DFT results

crystal & symmetry & theory & Griffith toughness by the RPA [MPa √m] \\
\hline
half-Heusler MgLiSb & F$\bar{4}$3m & derived from r2SCAN+rVV10, and from the RPA on the lowest face (on RPBE's orbitals, with r2SCAN+rVV10's relaxation) & 0.297 \\
alpha-Li$_2$O & - & derived from r2SCAN, and from the RPA on the lowest face (on RPBE's orbitals, with r2SCAN's relaxation) & 0.477 \\